| Formula | Case | Method | Energy of mixing from SnSe and PbSe as such sheets [meV/atom] |
|---|---|---|---|
| SnPbSe₂ | nanosheet | MACE-MPA-0 (machine-learned potential) | -3.349 |